Simulation summary

crystal, symmetry, functional, result
CuNpCl5, C2/c, r²SCAN+rVV10, magnitude of m_s(Np) with SOC 2.79 μ_B; total spin moment M_spin with spin–orbit coupling (SOC) 2.88 μB per formula unit
Cl₈TlV₂, No. 12, r²SCAN+U+rVV10, closest V–Cl contact distance 2.18 Å; closest Tl–Cl contact distance 3.21 Å
YAu7Al5, Imm2, DFT (r2SCAN), CIE L* 85; CIE 1976 a* coordinate -1; b* coordinate in CIELAB colour space 4; colour coordinate C* (CIELAB) 4
Ba₄Cu₂O₉Sm₂, No. 118, r²SCAN shifted to the HSE06 gap, index of refraction at 589 nm for light polarized perpendicular to the c-axis 1.99; n_c(589 nm) 2.35
CoO₆Sb₂, No. 136, r²SCAN+U, average Co Bader charge 1.47 e; average Sb Bader charge 3.10 e; average O Bader charge -1.28 e
CaCu₂O₄Sr, No. 139, r²SCAN shifted to the HSE06 gap, index of refraction at 589 nm for light polarized perpendicular to the c-axis 3.12; n_c(589 nm) 1.98
Mn₂NbO₁₂V₃, No. 1, r²SCAN+U, largest sphere-integrated spin magnetic moment 4.13 μ_B
CSnTi₂Zr, No. 123, DFT (r2SCAN), volume per atom 16.6 Å^3/atom
AsC₂Nb₃, No. 194, DFT (r2SCAN), electric field gradient V_zz at C 0.35 ×10²¹ V/m²; η of the EFG at C 0.00; electric field gradient V_zz at As -6.14 ×10²¹ V/m²; η of the EFG at As 0.00; absolute value of the nuclear quadrupole coupling constant of arsenic 46.2 MHz; As NQR frequency ν_NQR (highest line) 23.1 MHz
AgCd(SO4)2, C2/m, DFT (r2SCAN), magnetic moment 0.00 μB per atom
NaCmTiO₄, No. 129, r²SCAN shifted to the HSE06 gap, refractive index in the long-wavelength limit 2.04; electronic contribution to the dielectric constant 4.16; real refractive index (589 nm) 2.09; Δn(λ → ∞) 0.053; Δn at 589 nm 0.050; Abbe value 32
Br₈CsCu₂Mo, No. 12, r²SCAN+U+rVV10, volume per atom 31.2 Å^3/atom
CuSb₂Sc₆, No. 189, DFT (r2SCAN), ⟨V_Bader⟩(Sc) 14.5 Å^3; ⟨V_Bader⟩(Cu) 34.3 Å^3; ⟨V_Bader⟩(Sb) 40.1 Å^3
CaUSbO2, I4mm, DFT (r2SCAN), occupation n_5p per Sb atom 3.9; occupied Sb 5p band centre relative to E_F -1.91 eV; occupation n_2p per O atom 4.8; occupied O 2p band centre relative to E_F -5.14 eV
LaGaF, R-3m, DFT (r2SCAN), electron band mass 0.61 m0
GeMoTe₆, No. 12, r²SCAN+rVV10, calculated bandgap energy 0.00 eV
CaN₆Zr₄, No. 63, DFT (r2SCAN), average Ca Bader charge 1.50 e; average Zr Bader charge 2.31 e; average N Bader charge -1.79 e
Ba2YInTe5, Cmc21, r²SCAN+rVV10, bulk modulus K 33 GPa
Zr2AuP, R-3m, DFT (r2SCAN), average Zr Bader charge 1.69 e; average Au Bader charge -1.52 e; average P Bader charge -1.87 e
Ge₃InLa₉S₂₁, No. 146, DFT (r2SCAN), convex hull distance ΔE_hull 0.0 meV atom⁻¹; atomization energy per atom 5.17 eV atom⁻¹; density ρ 4.55 g/cm3
S₆Ta₂V, No. 8, r²SCAN+rVV10, effective electron mass in the a direction 2.3 m0; b-axis electron effective mass 6.2 m0
Ca₂O₈SrV₂, No. 166, hybrid DFT (HSE06), calculated E_g (direct) 5.32 eV; calculated band gap in the presence of spin-orbit coupling 5.07 eV
SrPtSb-type AsBaPt, -, r²SCAN+rVV10, electric field gradient V_zz at Ba -9.35 ×10²¹ V/m²; η of the EFG at Ba 0.00; absolute value of the nuclear quadrupole coupling constant of barium 53.3 MHz; Ba NQR frequency ν_NQR (highest line) 26.7 MHz; electric field gradient V_zz at As -12.7 ×10²¹ V/m²; η of the EFG at As 0.00
Pd8PtGe2, C2/m, DFT (r2SCAN), "ε″ (interband, 3 eV) 11; ε″ (interband, 5 eV) 5.9"